DFT results

compound  case  theory  remark  equilibrium trap charge state with E<sub>F</sub> at E<sub>v</sub> of a-In<sub>2</sub>O<sub>3</sub> [e]  thermodynamically stable charge state for E<sub>F</sub> at the a-In<sub>2</sub>O<sub>3</sub> CBM [e]
V_O–Cl complex near the a-HfO<sub>2</sub>/a-In<sub>2</sub>O<sub>3</sub> interface  1.0 Å deep in a-HfO<sub>2</sub>, measured from interface 1  DFT-r2SCAN  one site in one model; shallow levels aren't counted; includes a wider rearrangement of the stack  3  1